{"compound": "hydroxylated anatase TiO2(001), with 4.7 terminal OH per nm²", "system": "I atom (in H2ISi; bonded to Si; accepting 2 H bonds from O) of reacted SiH2I2 (split into H2ISi (on O) and I (on Ti)), coverage 0.78 per nm²", "method": "r2SCAN ΔSCF on r2SCAN+rVV10 geometries", "remark": "its lab check passed, but had no case like this; the real surface's full reconstruction is left out; other products may be lower", "binding energy Eb of the iodine 3d5/2 level with respect to the vacuum level of the surface without adsorbates (calibrated to one measured line) [eV]": 625.39}